Task: estimate the DFT (PBEsol) result for a neutral missing molybdenum atom (site 2 of 2) in MoRuRhCo intermetallic [Pm] (periodic cell with 32 atoms).
Answer: electronic density of states near the Fermi level (within about 0.4 eV) 0.979 states/eV per atom, DOS spin polarization near E_F -3.65 %, total spin moment per cell 2.712 Bohr magnetons and largest local magnetic moment (spin contribution) 0.926 Bohr magnetons

Q: What does r2SCAN-L give for a neutral copper-on-platinum antisite in PtNiCuAl3 intermetallic [P3m1] (periodic cell with 36 atoms)?
A: The electronic density of states near the Fermi level (within about 0.4 eV) is 0.267 states/eV per atom.

Q: What does HSE12s give for a molybdenum-for-palladium substitution (site 1 of 2) in platinum palladium selenide (PtPd4Se8) [R-3m] (25% Mo substitution)?
A: The electronic density of states near the Fermi level (within about 0.4 eV) is 0.366 states/eV per atom.

Task: estimate the DFT (PBEsol) result for Ta4Al3 intermetallic [P6/mmm].
Answer: electronic density of states near the Fermi level (within about 0.4 eV) 0.749 states/eV per atom

Q: What does DFT (r2SCAN) give for a vanadium-for-molybdenum substitution in A15 PtMo3 (1/24 substitution)?
A: The electronic density of states near the Fermi level (within about 0.4 eV) is 0.970 states/eV per atom.

Q: What does DFT (r2SCAN) give for a manganese-for-ruthenium substitution in barium magnesium ruthenium oxide (Ba2MgRuO6) [Fm-3m] (1/4 substitution) (remark: not the ground state)?
A: The electronic density of states near the Fermi level (within about 0.4 eV) is 0.408 states/eV per atom, the DOS spin polarization near E_F is 74.34 %, the total spin moment per cell is 7 Bohr magnetons and the largest local magnetic moment (spin contribution) is 2.464 Bohr magnetons.

Q: What does mBEEF give for a bismuth-for-tellurium substitution in copper nickel telluride (Cu3NiTe4) [P-43m] (1/16 substitution)?
A: The electronic density of states near the Fermi level (within about 0.4 eV) is 0.696 states/eV per atom.

Q: What does DFT (PBEsol) give for a neutral missing zirconium atom in cubic zirconium trialuminide (periodic cell with 32 atoms)?
A: The electronic density of states near the Fermi level (within about 0.4 eV) is 0.343 states/eV per atom.

Task: estimate the hybrid DFT (HSE06) result for YRuZn2 intermetallic [I4/mmm].
Answer: electronic density of states near the Fermi level (within about 0.4 eV) 0.281 states/eV per atom

Task: estimate the SOGGA result for lanthanum rhodium gallium silicide (La3Rh18GaSi11) [C2].
Answer: electronic density of states near the Fermi level (within about 0.4 eV) 0.378 states/eV per atom

Task: estimate the DFT (PBEsol) result for a thallium-for-aluminum substitution in V4MoAl intermetallic [P4/mmm] (1/4 substitution).
Answer: electronic density of states near the Fermi level (within about 0.4 eV) 0.972 states/eV per atom

Task: estimate the DFT (r2SCAN) result for a selenium-for-tellurium substitution in Sc3PTe [P21/m] (1/6 substitution).
Answer: electronic density of states near the Fermi level (within about 0.4 eV) 0.738 states/eV per atom